Computed values

A neutral boron-site vacancy in WB in C2/c (32-atom cell) was studied in DFT (LDA), where its mean outward shift of the defect site's first shell of neighbours equals -0.032 Å and its largest shift of a host atom equals 0.038 Å. A neutral hafnium-site vacancy in hexagonal HfB2 (under +1.6% of biaxial strain in the (0001) plane, 24-atom cell) was studied in DFT (PBEsol), where its mean outward shift of the defect site's first shell of neighbours equals -0.005 Å and its largest shift of a host atom equals 0.016 Å. Neutral cobalt on the aluminum site (8-fold site) in Al4NiCoRu2 in R-3m (32-atom cell) was studied in DFT (PBEsol), where its mean outward shift of the defect site's first shell of neighbours equals -0.013 Å and its largest shift of a host atom equals 0.034 Å. Within r2SCAN+D3(BJ), a neutral molybdenum-site vacancy (site 3 of 4) in Mo4SSe7 in P3m1 (36-atom cell) is found to have a mean outward shift of the defect site's first shell of neighbours of 0.000 Å and a largest shift of a host atom of 0.025 Å. A neutral selenium-site vacancy (site 6 of 6) in ZnHgCd3Se5 in Cm (40-atom cell) was studied in DFT (r2SCAN), where its mean outward shift of the defect site's first shell of neighbours equals -0.407 Å and its largest shift of a host atom equals 0.936 Å. Within DFT (PBEsol), neutral carbon on the rhenium site in Re2C in P63/mmc (24-atom cell) is found to have a mean outward shift of the defect site's first shell of neighbours of -0.010 Å and a largest shift of a host atom of 0.085 Å. A neutral zirconium-site vacancy in ZrN in Cmcm (under +2.25% of biaxial strain in the (10-10) plane, 32-atom cell) was studied in DFT (PBE), where its mean outward shift of the defect site's first shell of neighbours equals 0.120 Å and its largest shift of a host atom equals 0.128 Å. A neutral selenium-site vacancy in BiSbSeTe2 in P-1 (30-atom cell) was studied in PBE+D3(BJ), where its mean outward shift of the defect site's first shell of neighbours equals -0.111 Å and its largest shift of a host atom equals 0.258 Å. A neutral Al-on-Co antisite in CoRuAl2 in Fm-3m (32-atom cell) was studied in DFT (PBE), where its mean outward shift of the defect site's first shell of neighbours equals 0.111 Å and its largest shift of a host atom equals 0.111 Å. A neutral O vacancy (site 1 of 2) in GaAl3O6 in R3 (40-atom cell) was studied in DFT (PBEsol), where its mean outward shift of the defect site's first shell of neighbours equals -0.032 Å and its largest shift of a host atom equals 0.150 Å. Within PBE+D3(BJ), a neutral tungsten-site vacancy (site 4 of 4) in W4Se7Te in Cm (24-atom cell) is found to have a mean outward shift of the defect site's first shell of neighbours of -0.065 Å and a largest shift of a host atom of 0.397 Å. A neutral Bi-on-Te antisite (site 3 of 3) in BiTe in P-3m1 (36-atom cell) was studied in PBE+D3(BJ), where its mean outward shift of the defect site's first shell of neighbours equals -0.030 Å and its largest shift of a host atom equals 0.047 Å. Within DFT (PBE), neutral bismuth on the vanadium site in pucherite (VBiO4) (48-atom cell) is found to have a mean outward shift of the defect site's first shell of neighbours of 0.270 Å and a largest shift of a host atom of 0.344 Å. Neutral molybdenum on the tungsten site (site 1 of 2) in MoW2NbSe8 in Pmm2 (24-atom cell) was studied in PBE+D3(BJ), where its mean outward shift of the defect site's first shell of neighbours equals 0.000 Å and its largest shift of a host atom equals 0.028 Å. Neutral tantalum on the hafnium site in NbTa3Hf2N6 in P-6m2 (48-atom cell) was studied in DFT (PBEsol), where its mean outward shift of the defect site's first shell of neighbours equals -0.029 Å and its largest shift of a host atom equals 0.030 Å. Within DFT (PBEsol), a neutral As-on-In antisite (site 4 of 6) in In2PAs in Pmm2 (24-atom cell) is found to have a mean outward shift of the defect site's first shell of neighbours of -0.051 Å and a largest shift of a host atom of 0.063 Å. Within DFT (r2SCAN), a neutral Ta-on-W antisite in TaW2 in Fmmm (36-atom cell) is found to have a mean outward shift of the defect site's first shell of neighbours of 0.012 Å and a largest shift of a host atom of 0.024 Å. Within DFT (PBEsol), a neutral nitrogen-site vacancy in Ga2NAs in P-4m2 (32-atom cell) is found to have a mean outward shift of the defect site's first shell of neighbours of -0.021 Å and a largest shift of a host atom of 0.441 Å. A neutral cadmium-site vacancy in Zn2CdSe3 in P3m1 (24-atom cell) was studied in DFT (PBE), where its mean outward shift of the defect site's first shell of neighbours equals -0.207 Å and its largest shift of a host atom equals 0.245 Å. Within DFT (PBE), a neutral antimony-site vacancy in Li3SbTe4 in P-43m (32-atom cell) is found to have a mean outward shift of the defect site's first shell of neighbours of -0.653 Å and a largest shift of a host atom of 2.435 Å. A neutral Mo vacancy in TaMoS3Se in P3m1 (24-atom cell) was studied in r2SCAN+D3(BJ), where its mean outward shift of the defect site's first shell of neighbours equals 0.069 Å and its largest shift of a host atom equals 0.083 Å. A neutral O vacancy (site 2 of 3) in BaSrTa2O6 in P4/mmm (30-atom cell) was studied in DFT (r2SCAN), where its mean outward shift of the defect site's first shell of neighbours equals -0.112 Å and its largest shift of a host atom equals 0.112 Å. Within DFT (PBE), a neutral lithium-site vacancy (site 1 of 2) in CuLi2S2 in P-4m2 (under -1.5% of biaxial strain in the (001) plane (on the ordered crystal's own axes), 30-atom cell) is found to have a mean outward shift of the defect site's first shell of neighbours of 0.034 Å and a largest shift of a host atom of 0.084 Å. Neutral zinc on the silicon site in ZnSiN2 in R3m (under -1.2% of biaxial strain in the (0001) plane (on the ordered crystal's own axes), 28-atom cell) was studied in DFT (PBEsol), where its mean outward shift of the defect site's first shell of neighbours equals 0.219 Å and its largest shift of a host atom equals 0.223 Å.